Sr2Au3Ge [No. 166], +0.75% (0001) biaxial strain / WC / D(E) averaged from about 0.2 eV below to about 0.2 eV above E_F 0.407 states/eV per atom
Zr2AuCu [No. 123] / LDA (remark: doubtful) / D(E) averaged from about 0.2 eV below to about 0.2 eV above E_F 1.121 states/eV per atom
Al4RhNi [I4/mmm], on the lattice of Mg4RhNi / AM05 / D(E) averaged from about 0.2 eV below to about 0.2 eV above E_F 0.469 states/eV per atom
ZnGeSb [No. 164] / r²SCAN+SOC / D(E) averaged from about 0.2 eV below to about 0.2 eV above E_F 0.177 states/eV per atom